Calculated properties

According to r2SCAN-L, a neutral Y-on-Pt antisite in YRhPt2 (space group P4/mmm) (32-atom cell) has a density of states within about 0.4 eV of the Fermi level of 0.740 states/eV per atom.
According to EV93, Sr2Ag4ZnSn3 (space group C222) has a density of states within about 0.4 eV of the Fermi level of 0.441 states/eV per atom.